Simulation summary

With DD-RSH-CAM, as a correction to r²SCAN, we obtain for the (110) facet of zincblende BeTe an IP (DD-RSH-CAM) of 5.79 eV and an electron affinity (EA) from the DD-RSH-CAM hybrid functional of 2.85 eV.